Simulation summary

Formula	Space group	Case	Functional	Calculated band gap [eV]
CaAgTeBr	R-3m	on the lattice of CaAgTeI	HSE06+D3	2.60